First-principles data

HfZrO4 (No. 7), point defect Pt_Hf, μ_tot(q = 0) = 0 μB, μ_tot(q = -1) = 1 μB | DFT (r2SCAN) (remark: such energies were too low in their lab check) | vertical emission energy for radiative electron capture at charge state 0: 0.69 eV | vertical absorption energy for exciting an electron from the defect at charge -1 to the conduction band: 3.70 eV